Computed values

Within r²SCAN+rVV10, a surface O atom (bonded to 2 H and Zn; donating 2 H bonds to O; 0.6 Å above the adsorbate-free surface's top heavy atom) beside reacted SiH2Cl2 (split into ClH2Si (on O) and Cl (on Zn)) on hydroxylated (0001) slab of wurtzite ZnO (bridging OH: 5.6 nm⁻²) (θ = 0.92 nm⁻²) (remark: the slab has an unscreened polarization field; other products may be lower) is found to have a shortest O-H bond distance of 0.99 angstrom, a maximum O–H bond length of 1.00 angstrom, an interatomic distance between bonded O and Zn atoms of 2.03 angstrom and a shortest donated H-bond distance d(H···O) of 1.67 angstrom.